First-principles data

Task: estimate the rev-vdW-DF2 result for *CF2 → *CF + *F over Ir(211).
Answer: C-F distance in the transition state (breaking bond) 1.78 Å, magnitude of the transition state's imaginary frequency (rigid slab) 325 cm-1, net Bader charge on the adsorbate in the transition state -0.58 e and zero-point correction to the forward barrier -0.04 eV